Simulation summary

According to transition-state theory on optB88-vdW//r2SCAN+rVV10, MoOCl4 adsorbed on TiN(111) surface with 1 ML of F at the lattice positions of the next N layer (0.93 nm² surface unit cell) (remark: not checked against measurements; includes a rearrangement of the surface) has a Arrhenius activation energy of molecular desorption (250 °C) of 0.80 eV, a log10 of the rate constant of molecular desorption in s⁻¹ (150 °C) of 8.2, a log10 of the rate constant of molecular desorption in s⁻¹ (250 °C) of 10.1, a log10 of the rate constant of molecular desorption in s⁻¹ (350 °C) of 11.3 and a log10 of the rate constant of molecular desorption in s⁻¹ (450 °C) of 12.2.

According to transition-state theory on rev-vdW-DF2//r2SCAN+rVV10, trimethylgallium adsorbed on a full inhibitor layer of (dimethylamino)trimethylsilane (bound by SiMe3(NMe2) + H* → SiC3H9* + C2H7N; 2.5 per nm²), less one molecule per cell, on amorphous HfO2 with 6.7×10¹⁴ OH/cm² (1.19 nm² surface unit cell) (remark: not checked against measurements; one patch of a glass that a learned potential made; with estimated vibrations) has a Arrhenius activation energy of molecular desorption (250 °C) of 0.81 eV, a log10 of the rate constant of molecular desorption in s⁻¹ (150 °C) of 10.0, a log10 of the rate constant of molecular desorption in s⁻¹ (250 °C) of 11.8 and a log10 of the rate constant of molecular desorption in s⁻¹ (350 °C) of 13.1.

According to transition-state theory on rev-vdW-DF2//r2SCAN+rVV10, (cyclopentadienyl)tris(dimethylamido)hafnium adsorbed on α-cristobalite SiO2(101) with 4.9 single silanols per nm² (1.63 nm² cell) (remark: not checked against measurements) has a Arrhenius activation energy of molecular desorption (250 °C) of 0.90 eV, a log10 of the rate constant of molecular desorption in s⁻¹ (150 °C) of 8.9, a log10 of the rate constant of molecular desorption in s⁻¹ (250 °C) of 11.0 and a log10 of the rate constant of molecular desorption in s⁻¹ (350 °C) of 12.4.

At the transition-state theory on optB88-vdW//r2SCAN+rVV10 level, MoCl5 adsorbed on a full inhibitor layer of phenol (bound by phenol → C6H5O* + ½ H2; 2.7 per nm²), less one molecule per cell, on bare W(110) surface (1.48 nm² surface unit cell) (remark: not checked against measurements; with estimated vibrations) shows a Arrhenius activation energy of molecular desorption (400 °C) of 3.97 eV, a log10 of the rate constant of molecular desorption in s⁻¹ (250 °C) of -19.6, a log10 of the rate constant of molecular desorption in s⁻¹ (400 °C) of -11.1 and a log10 of the rate constant of molecular desorption in s⁻¹ (550 °C) of -5.7.

At the transition-state theory on rev-vdW-DF2//r2SCAN+rVV10 level, MoCl5 adsorbed on Ru(0001) + (2×2)-O_hcp at θ = 1/4 (1.01 nm² surface unit cell) (remark: not checked against measurements) shows a Arrhenius activation energy of molecular desorption (250 °C) of 3.47 eV, a log10 of the rate constant of molecular desorption in s⁻¹ (150 °C) of -22.9, a log10 of the rate constant of molecular desorption in s⁻¹ (250 °C) of -14.9, a log10 of the rate constant of molecular desorption in s⁻¹ (350 °C) of -9.6 and a log10 of the rate constant of molecular desorption in s⁻¹ (450 °C) of -5.8.

According to transition-state theory on optB88-vdW//r2SCAN+rVV10, (tert-butylimido)tris(dimethylamido)tantalum adsorbed on a full inhibitor layer of aniline (bound by aniline → C6H6N* + ½ H2; 2.6 per nm²) on bare Mo(110) surface (1.54 nm² surface unit cell) (remark: not checked against measurements; with estimated vibrations) has a Arrhenius activation energy of molecular desorption (250 °C) of 1.01 eV, a log10 of the rate constant of molecular desorption in s⁻¹ (150 °C) of 7.8, a log10 of the rate constant of molecular desorption in s⁻¹ (250 °C) of 10.1 and a log10 of the rate constant of molecular desorption in s⁻¹ (350 °C) of 11.6.